compound & symmetry & case & functional & computed bandgap [eV] \\
\hline
U2PN2 & P-3m1 & (10-11)-oriented surface, 8.7 Å film & DFT-LDA & 0.00 \\